Simulation summary

With PBEsol, we obtain for CaAg₂As₂ (space group #164) an electronic density of states near the Fermi level (within about 0.2 eV) of 0.495 states/eV per atom, an elastic stiffness c11 of 113.6 GPa, an elastic stiffness c12 of 52.23 GPa, an elastic stiffness c13 of 45.70 GPa, an elastic stiffness c33 of 76.58 GPa and an elastic stiffness c44 of -6.08 GPa. With r2SCAN, we obtain for InGa₄P₂As₃ (space group #160) (-1.2% biaxial strain in the (0001) plane) (remark: without LO-TO splitting) an ω_max(Γ) of 379 cm-1. With PET-OMAD-S (machine-learned potential), we obtain for AlPb3 (space group Pm-3m) a heat of formation of 0.17 eV per atom. Calculations on c-BN (-1.5% uniaxial strain along [111]) with r2SCAN yield an a of 3.598 Å, a mass density of 3.539 g/cm^3, an average nearest-neighbor distance ⟨dNN⟩ of 1.543 Å, a shortest N nearest-neighbour distance of 1.543 Å, a maximum distance from N to its first-shell neighbors of 1.563 Å and a mean ε_trans of 0.117 %. Experimentally, unstrained BN (c-BN, F-43m) has a = 3.616 Å (298 K, X-ray structural analysis). Experimentally, unstrained BN (zinc blende (c-BN), F-43m) has a density of 3.47 g/cm³. Calculations on WMo₂AlN₄ (space group #156) with HISS+SOC yield an electronic density of states near the Fermi level (within about 0.2 eV) of 0.430 states/eV per atom. Calculations on BaSr3Te4 (space group P4/mmm) with MACE-MPA-0 (machine-learned potential) yield a lowest zone-center optical phonon frequency (negative if imaginary) of 33.98 cm-1. With LDA+SOC, we obtain for InGa₅P₆ (space group #146) a hole effective mass (harmonic mean over directions) of 0.236 m_e. Calculations on MgCdS₂ (space group #7) with PBEsol yield a cell volume per atom of 22.5 Å³ per atom. With PBEsol, we obtain for Mg₃ZnO₄ (space group #166) (-0.5% uniaxial strain along [0001]) an energy relative to the unstrained structure of 0.291 meV/atom and a uniaxial tensile stress (negative in compression) of -1.515 GPa. Calculations on TiSiO₄ (space group #216) with v2-sregTM yield a computed Eg of 4.38 eV. Calculations on Sr3LaO4 (space group C2/m) with PBEsol yield an electronic density of states near the Fermi level (within about 0.4 eV) of 0.217 states/eV per atom, a G_VRH of 60.14 GPa, a VRH-averaged elastic modulus E of 151.1 GPa, a largest normal-mode wavenumber at the simulation cell's Brillouin-zone center of 375.9 cm-1, a νH of 0.256 and a polycrystalline longitudinal elastic wave velocity vl of 5.625 km/s. With HSE06, we obtain for IrPt₂ (space group #12) an electronic density of states near the Fermi level (within about 0.4 eV) of 1.035 states/eV per atom. Calculations on Rb2SrOsO6 (space group Fm-3m) (on the lattice of K2SrOsO6) with r2SCAN yield a lowest zone-center optical phonon frequency (negative if imaginary) of 81.42 cm-1. Calculations on Ba₃SiSe₅ (space group #140) with MACE-MPA-0 (machine-learned potential) yield a G_VRH of 16.00 GPa, a VRH-averaged elastic modulus E of 41.64 GPa, an elastic stiffness c11 of 47.79 GPa, an elastic stiffness c12 of 21.98 GPa, an elastic stiffness c13 of 30.88 GPa and an elastic stiffness c33 of 55.84 GPa. Calculations on Zr₄TiZn (space group #123) with PBEsol yield a lowest zone-center optical phonon frequency (negative if imaginary) of 60.51 cm-1. With GAM, we obtain for TiMnCoGe (space group F-43m) a bulk elastic modulus of 206 GPa. Calculations on RaSr₂Se₃ (space group #164) (+1% biaxial strain in the (11-20) plane) with M05-2X yield a computed Eg of 5.17 eV. Calculations on Zr₃Pd₅AuAl₃ (space group #44) with PET-OMAD-S (machine-learned potential) yield a heat of formation of -0.78 eV per atom. Calculations on Cu₂GeS₂Te (space group #44) with r2SCAN yield a lowest zone-center optical phonon frequency (negative if imaginary) of 66.77 cm-1. With optB88-vdW, we obtain for AuAg4 (space group Immm) an electronic density of states near the Fermi level (within about 0.2 eV) of 0.253 states/eV per atom. Calculations on TiS (space group #194) (-3.6% uniaxial strain along [1-100], other dimensions held) with r2SCAN yield an average nearest-neighbor distance ⟨dNN⟩ of 2.440 Å, a shortest S nearest-neighbour distance of 2.440 Å and a maximum distance from S to its first-shell neighbors of 2.456 Å. Calculations on SrGa₄Se₇ (space group #15) with r2SCAN yield a heat of formation of -0.95 eV per atom. With HSE06+BSE, we obtain for BeO₂ (space group #205) a binding energy E_bind of the lowest momentum-direct exciton of 1.902 eV, a lowest optically allowed excitonic transition energy of 4.882 eV and a refractive index at 589 nm including excitonic effects of 1.907. With r2SCAN, we obtain for Mg3Sc2Rh (space group P4/mmm) a cell volume per atom of 20.9 Å³ per atom.